| Formula | Space group | Functional | Remark | Intrinsic Seebeck coefficient at 300 K [μV K⁻¹] | Intrinsic Seebeck coefficient at 600 K [μV K⁻¹] | Intrinsic Seebeck coefficient at 900 K [μV K⁻¹] |
|---|---|---|---|---|---|---|
| BCuSe2 | C2/m | r2SCAN + SOC | The undoped crystal's own electrons and holes change the coefficient by 10 μV/K or more up to 10²¹ per cm³ at 300 K, up to 10²¹ at 600 K and up to 10²¹ at 900 K, and the second set's often at heavier doping and lower temperature too. Those values hang on the overlap, and on giving electrons and holes the same relaxation time. r2SCAN can close a real gap | 12 | 15 | 13 |